Calculated properties

NASICON-type calcium titanium phosphate, free carriers (electrons)
functional: HSE06+SOC
remark: The electrons are so heavy that they may hop rather than move in bands, which the calculation assumes
Seebeck coefficient (1e+18 cm⁻³ doping, 600 K): -844 μV/K
Seebeck coefficient (1e+19 cm⁻³ doping, 600 K): -646 μV/K
Seebeck coefficient (1e+20 cm⁻³ doping, 600 K): -448 μV/K
Seebeck coefficient (1e+21 cm⁻³ doping, 600 K): -249 μV/K